Calculated properties

InGaZnO$_4$ (amorphous, quench rate = 3 K/ps), In atom (neighbours O at 2.00, 2.06 and 2.23 Å; H at 1.83 Å; nearest metal Zn at 3.24 Å; 1.83 Å from the defect) at an O vacancy holding one H (charge +1; as H on metal; the missing O was bonded to 2 In and 1 Zn; nearest metals Zn at 2.1 Å, In at 2.1 Å, In at 2.1 Å, Ga at 3.0 Å and Zn at 3.5 Å) / DFT (r2SCAN) (remark: not checked against measurements; a learned potential made the glass; without the cell's charged background, about 0.2 eV higher per unit of positive charge; with the core hole its sign may differ) / initial-state chemical shift of the In 1s binding energy from its mean in the defect-free film 0.66 eV / initial-state In 1s core-level shift (CLS) from the same atom's binding energy in the pristine structure 0.72 eV